AuCu2SbS4 [I-42m], ε = +2% along [001], all other strain components zero / r²SCAN / computed band gap: 0.00 eV